DFT results

Crystal; Case; Theory; Remark; Frozen-atom removal energy (to take neutral SiBr far away with every atom frozen) [eV]
Si(111) with singly terminated top-layer atoms (2.6 per nm² carrying Br instead of H, any others keeping H); recoil ejection of SiBr from the surface, kick along the outward normal to the group SiBr as a whole, which has 3 Si-Si bonds to the surface and whose Si lies 2.25 Å below the highest atom, 1.15 nm² cell at 0 K; HSE06 on r2SCAN geometries; the same calculation in r2SCAN missed its lab check on differences between elements' cohesive energies; 6.42